At the r²SCAN+D3(BJ) level, Hf$_{2}$TiSe$_{5}$S (Cm) (remark: doubtful: the cell and its end members may not have kept one structure) shows an energy of mixing ΔE$_{mix}$ (reference states: Hf$_{2}$TiS$_{6}$ and Hf$_{2}$TiSe$_{6}$, both in space group C2/m) of 6.506 meV per atom.